{"compound": "ordered Sn0.125Si0.375Ge0.5", "space_group": "No. 115", "method": "MACE-MPA-0 (machine-learned potential)", "formation energy [eV per atom]": 0.06}
{"compound": "Pt5PdGe2Si", "space_group": "No. 6", "method": "DFT-PBE", "formation energy [eV per atom]": -0.45}
{"compound": "BaCdBiF", "space_group": "P4/nmm", "method": "DFT-PBE", "formation energy [eV per atom]": -1.74}
{"compound": "PbPTe3", "system": "sheet", "method": "PET-OMAD-S (machine-learned potential)", "formation energy [eV per atom]": -0.05}
{"compound": "ordered AlP0.5As0.5", "space_group": "No. 160", "method": "PET-OMat-S+D3(BJ) (machine-learned potential)", "formation energy [eV per atom]": -0.49}
{"compound": "Ba2SnTiO6", "space_group": "No. 99", "method": "DFT-PBE", "formation energy [eV per atom]": -2.64}
{"compound": "BaS", "space_group": "No. 216", "measured": "BaS (Fm-3m): formation enthalpy -111.1 kcal/mol (alternative value)", "method": "DFT-PBE", "formation energy [eV per atom]": -1.88}
{"compound": "Ba2YNbO6", "space_group": "No. 123", "method": "DFT (LDA)", "remark": "doubtful: it includes the strain energy of another functional's geometry", "formation energy [eV per atom]": -3.43}
{"compound": "Mn2Pd3Ag3", "space_group": "No. 107", "method": "DFT-PBEsol", "remark": "doubtful: it includes the strain energy of another functional's geometry", "formation energy [eV per atom]": -0.04}
{"compound": "Li2TaNbS6", "space_group": "P4/m", "method": "SevenNet-l3i5 (machine-learned potential)", "formation energy [eV per atom]": -0.84}
{"compound": "IrCoNiSi6", "space_group": "No. 44", "method": "DFT-PBEsol", "formation energy [eV per atom]": -0.55}
{"compound": "WReCo2P2", "space_group": "No. 31", "method": "rSCAN", "remark": "doubtful: it includes the strain energy of another functional's geometry", "formation energy [eV per atom]": -0.35}